Calculations on Ba3SrTaNbO9 (P3m1, #156) with DFT (LDA) yield a volume of 14.9 Å³ per atom. Calculations on Co4PdPt5Ni2 (P1) with DFT-PBEsol yield a ΔEf of -0.02 eV atom⁻¹. Calculations on Ti2TaAlC2 (P-3m1, #164) with PET-OMat-S (machine-learned potential) yield a C44 of 128.9 GPa and a ν_VRH of 0.206. With OFR2, we obtain for a neutral Bi vacancy in ScBi2S4Br (C2/m) (48-atom cell) (remark: doubtful: differences from other cells or methods may come from unequal k-meshes, smearings or other settings) a maximum site-projected spin moment of 0.237 μB. Calculations on the (010) Ti4W surface (P2_1/m, #11) (4.6 Å thick layer) with HISS yield a workfunction of 4.54 eV. Calculations on the (100) Cu8Si surface (I4/mmm, #139) (15.0 Å thick layer) with r2SCAN+D3(BJ)-ATM yield a workfunction of 4.30 eV. Calculations on beta-MoNi4 with DFT (LDA) yield a density of electronic states g(E) within roughly 0.2 eV on either side of the Fermi level of 1.027 states/eV per atom. With mBEEF, we obtain for the (10-10) MnCuGa surface (P-62m, #189) (20.1 Å thick layer) a magnetization M of 1.30 μB per atom. Calculations on the (010) Ge2SeTe surface (Cm, #8) (6.1 Å thick layer) with DFT-PBEsol yield a γ_surf of 0.45 J m-2. With DFT-HSE06, we obtain for the (010) IrCoNiAl3 surface (Amm2, #38) (6.2 Å thick layer) a workfunction of 4.86 eV. With HSE12, we obtain for tellurium-site nitrogen (N_Te) in V2Te (P4/nmm, #129) (1 out of 8) a density of electronic states g(E) within roughly 0.4 eV on either side of the Fermi level of 0.434 states/eV per atom. Calculations on zirconium-site hafnium (HfZr) (site 2 of 2) in Y4Zr3O12 (P-1, #2) (1 out of 6) with HISS yield a computed max. energy gap near EF of 6.763 eV and a computed E_gap (HOMO-LUMO) of 6.763 eV. With DFT-PBEsol, we obtain for Zr substituting for Ta in TlTaF6 (Fm-3m) (1 in 4) (remark: doubtful) a M_tot per cell of 0.408 μB and a maximum site-projected spin moment of 0.079 μB. Calculations on the (100) RbLi2F3 surface (Immm, #71) (7.7 Å thick layer) with DFT-HSE06 yield a CBM depth below vacuum of 0.77 eV. With mBJ, we obtain for Cs3RbLi4Si2O8 (P1, #1) a computed Eg of 6.19 eV. Calculations on tellurium-site antimony (SbTe) (site 2 of 4) in Cd5ZnSe2Te4 (P3m1, #156) (1 out of 16) with DFT-r2SCAN (remark: doubtful: the moment doesn't fit the electron count, so bands are partly filled on this k-mesh) yield a M_tot per cell of 0.778 μB and a maximum site-projected spin moment of 0.190 μB. Calculations on antimony-site phosphorus (PSb) (next to 3 Ni, 1 Rh and 6 Ti) in Ti2RhNiSb2 (R3m, #160) (1 out of 8) with DFT-HSE06 yield a spin polarization near the Fermi level of 3.73 %, a M_tot per cell of 2.091 μB and a maximum site-projected spin moment of 1.293 μB. Calculations on Pb4CdSe2STe2 (Cm) with r2SCAN+rVV10 (remark: doubtful: it includes the strain energy of another functional's geometry) yield a ΔEf of -0.58 eV atom⁻¹. With DFT-PBEsol, we obtain for the (10-11) Au2Sn3 surface (R-3c, #167) (5.9 Å thick layer) a γ_surf of 0.46 J m-2. Calculations on a neutral palladium-on-calcium antisite defect (PdCa) in CaYRhPd (F-43m, #216) (32-atom cell, chemical potentials of the pure elements) with r2SCAN+D3(BJ) yield a formation enthalpy of 0.79 eV. Calculations on Ag7In (Fm-3m, #225) with DFT-HSE06 yield a density of electronic states g(E) within roughly 0.4 eV on either side of the Fermi level of 0.195 states/eV per atom. With DFT-PBEsol, we obtain for a neutral O vacancy (site 7 of 8) in HfSn2GeO8 (Cm) (36-atom cell, from the pure elements) a formation enthalpy of 3.98 eV. With DFT-r2SCAN, we obtain for the (010) W3B surface (Cmcm, #63) (13.8 Å thick layer) a computed Eg of 0.00 eV. Calculations on NiAs-type AlAs with DFT-PBEsol (remark: doubtful) yield a density of electronic states g(E) within roughly 0.4 eV on either side of the Fermi level of 0.274 states/eV per atom.